amorphous InGaZnO4 of low density (5.24 g/cm³), O atom (bonded to 2 In and 1 Ga; 3.87 Å from the defect) at an O vacancy (charge +2; the missing O was bonded to 2 In and 2 Zn; nearest metals In at 2.4 Å, Zn at 2.4 Å, Zn at 2.5 Å, In at 2.7 Å and Ga at 3.4 Å)
functional: r²SCAN
remark: such values missed their lab check; a learned potential made the glass
C_Q(¹⁷O): 3.00 MHz
quadrupolar asymmetry: 0.36

amorphous multicomponent oxide with In, Ga and Zn cations in a mole ratio of 4:2:3, O atom (bonded to 2 Ga and 2 Zn; 2.84 Å from the defect) at an O vacancy (charge +2; the missing O was bonded to 2 In and 2 Zn; nearest metals Zn at 2.3 Å, In at 2.5 Å, Zn at 2.6 Å, In at 3.1 Å and In at 3.3 Å)
functional: r²SCAN
remark: such values missed their lab check; a learned potential made the glass
C_Q(¹⁷O): 3.26 MHz
quadrupolar asymmetry: 0.31

amorphous multicomponent oxide with In, Ga and Zn cations in a mole ratio of 1:3:6, O atom (bonded to 1 Ga and 3 Zn; 2.46 Å from the defect) at an O vacancy holding one H (charge -1; as H on metal; the missing O was bonded to 2 Ga and 2 Zn; nearest metals Ga at 1.3 Å, Zn at 1.8 Å, Zn at 2.0 Å, Zn at 3.1 Å and Ga at 3.6 Å)
functional: LAK on r2SCAN geometries
remark: such values missed their lab check; a learned potential made the glass; metals trap two of the electrons, and in HSE06 such forms are almost never as stable as charge +1; includes a lasting rearrangement of the glass
C_Q(¹⁷O): 1.05 MHz

amorphous In-Ga-Zn oxide (In:Ga:Zn = 1:4:1), O atom (bonded to 1 In and 2 Ga at 1.87 to 2.15 Å), defect-free, quenched sample 2
functional: r2SCAN with semicore states
remark: such values missed their lab check; a learned potential made the glass
C_Q(¹⁷O): 5.52 MHz

amorphous multicomponent oxide with In, Ga and Zn cations in a mole ratio of 5:1:6, O atom (bonded to 4 Zn; 3.30 Å from the defect) at an O vacancy (charge +2; the missing O was bonded to 2 In and 2 Zn; nearest metals In at 2.5 Å, Zn at 2.6 Å, Zn at 2.6 Å, Zn at 2.6 Å and In at 2.7 Å)
functional: r²SCAN
remark: such values missed their lab check; a learned potential made the glass; the sign means little, as η is near 1
C_Q(¹⁷O): -2.45 MHz
quadrupolar asymmetry: 0.96

amorphous multicomponent oxide with In, Ga and Zn cations in a mole ratio of 3:1:1, O atom (bonded to 2 In and 2 Zn; 3.94 Å from the defect) at interstitial H (charge -1; as H on metal; nearest metals Zn at 1.7 Å, In at 1.9 Å, Zn at 2.5 Å, Ga at 3.0 Å and In at 3.1 Å)
functional: LAK on r2SCAN geometries
remark: such values missed their lab check; a learned potential made the glass; usually not the lowest form at this charge
C_Q(¹⁷O): -2.13 MHz

amorphous multicomponent oxide with In, Ga and Zn cations in a mole ratio of 2:1:2, O atom (bonded to 1 In, 2 Ga and 1 Zn; to 1 In and 2 Ga without the defect; 2.87 Å from the defect) at interstitial H (charge +1; as a hydroxyl; nearest metals Ga at 2.3 Å, Ga at 2.5 Å, Zn at 2.7 Å, Ga at 3.3 Å and In at 3.3 Å)
functional: LAK on r2SCAN geometries
remark: such values missed their lab check; a learned potential made the glass; includes a lasting rearrangement of the glass
C_Q(¹⁷O): 2.69 MHz

amorphous In-Ga-Zn oxide (In:Ga:Zn = 2:2:1), O atom (bonded to 2 In and 1 Zn; 2.28 Å from the defect) at interstitial H (charge -1; as a hydroxyl; nearest metals Ga at 2.3 Å, In at 2.4 Å, In at 2.4 Å, Zn at 2.5 Å and Ga at 2.5 Å)
functional: HSE06 on r2SCAN geometries
remark: such values missed their lab check; a learned potential made the glass; it may ionize in a larger cell; metals trap two of the electrons, and in HSE06 such forms are almost never as stable as charge +1
C_Q(¹⁷O): 5.19 MHz

amorphous multicomponent oxide with In, Ga and Zn cations in a mole ratio of 10:1:1, O atom (bonded to 2 In and 2 Zn; 3.56 Å from the defect) at an O vacancy holding two H (charge +2; as one H on metal and a hydroxyl; the missing O was bonded to 3 In and 1 Zn; nearest metals In at 1.9 Å, In at 2.3 Å, Zn at 2.6 Å, In at 2.8 Å and In at 3.4 Å)
functional: HSE06 on r2SCAN geometries
remark: such values missed their lab check; a learned potential made the glass
C_Q(¹⁷O): 2.24 MHz

amorphous ternary oxide containing indium and zinc in a mole ratio of 1 to 2, O atom (bonded to 2 In and 2 Zn; 3.73 Å from the defect) at an O vacancy (charge 0; the missing O was bonded to 2 In and 2 Zn; nearest metals In at 2.0 Å, Zn at 2.0 Å, Zn at 2.1 Å, In at 2.4 Å and Zn at 3.4 Å)
functional: r²SCAN
remark: such values missed their lab check; a learned potential made the glass; it may ionize in a larger cell
C_Q(¹⁷O): -3.55 MHz
quadrupolar asymmetry: 0.46

amorphous form of In$_{2}$O$_{3}$, O atom (bonded to 3 In; 3.95 Å from the defect) at interstitial H (charge +1; as a hydroxyl; nearest metals In at 2.6 Å, In at 2.7 Å, In at 2.8 Å, In at 2.9 Å and In at 3.1 Å)
functional: r²SCAN
remark: such values missed their lab check; a learned potential made the glass
C_Q(¹⁷O): 3.90 MHz
quadrupolar asymmetry: 0.66

amorphous multicomponent oxide with In, Ga and Zn cations in a mole ratio of 4:1:1, O atom (bonded to 2 Ga and 1 Zn; 2.48 Å from the defect) at an O vacancy holding one H (charge -1; as H on metal; the missing O was bonded to 1 In and 2 Ga; nearest metals Zn at 1.7 Å, In at 1.8 Å, In at 2.3 Å, In at 2.4 Å and Ga at 3.5 Å)
functional: LAK on r2SCAN geometries
remark: such values missed their lab check; a learned potential made the glass; metals trap two of the electrons, and in HSE06 such forms are almost never as stable as charge +1
C_Q(¹⁷O): 5.03 MHz

amorphous multicomponent oxide with In, Ga and Zn cations in a mole ratio of 2:1:1, O atom (bonded to 3 In and 1 Zn; 3.50 Å from the defect) (the higher in coupling of 2 such) at an O vacancy (charge 0; the missing O was bonded to 2 In and 1 Ga; nearest metals Ga at 1.6 Å, In at 1.7 Å, In at 2.2 Å, Zn at 3.8 Å and In at 3.9 Å)
functional: LAK on r2SCAN geometries
remark: such values missed their lab check; a learned potential made the glass
C_Q(¹⁷O): 2.06 MHz

amorphous multicomponent oxide with In, Ga and Zn cations in a mole ratio of 5:1:3, O atom (bonded to 1 In, 1 Ga and 2 Zn at 1.83 to 2.31 Å), defect-free, quenched sample 4
functional: r2SCAN with semicore states
remark: such values missed their lab check; a learned potential made the glass
C_Q(¹⁷O): 2.59 MHz

amorphous ternary oxide containing gallium and zinc in a mole ratio of 1 to 2, O atom (bonded to 1 Ga and 2 Zn at 1.81 to 1.99 Å), defect-free, quenched sample 2
functional: r²SCAN
remark: such values missed their lab check; a learned potential made the glass; the sign means little, as η is near 1
C_Q(¹⁷O): -2.97 MHz
quadrupolar asymmetry: 0.96

amorphous In-Ga-Zn oxide (In:Ga:Zn = 1:2:1), O atom (bonded to 1 In and 2 Ga at 1.84 to 2.27 Å), defect-free, quenched sample 3
functional: r2SCAN with semicore states
remark: such values missed their lab check; a learned potential made the glass
C_Q(¹⁷O): 4.39 MHz